{"formula": "K2CuNbS4", "sg": "Fddd", "xc": "r2SCAN+rVV10", "bulk modulus [GPa]": 25}
{"formula": "CuCoBr4", "sg": "P2/m", "xc": "r2SCAN meta-GGA", "bulk modulus [GPa]": 17}
{"formula": "Mn2CoSn3", "sg": "Cmmm", "xc": "r2SCAN meta-GGA", "bulk modulus [GPa]": 63}
{"formula": "LaY₃S₆", "sg": "#11", "xc": "r2SCAN+rVV10", "bulk modulus [GPa]": 77}
{"formula": "Sr₂ZnS₃", "sg": "#62", "xc": "DFT (PBEsol)", "bulk modulus [GPa]": 54}
{"formula": "ordered ScSe₀.₇₅S₀.₂₅", "sg": "#65", "xc": "r2SCAN meta-GGA", "bulk modulus [GPa]": 91}
{"formula": "Li₃CaGa₂", "sg": "#63", "xc": "DFT (PBEsol)", "bulk modulus [GPa]": 31}
{"formula": "BaGaGe", "sg": "#194", "xc": "r2SCAN meta-GGA", "bulk modulus [GPa]": 46}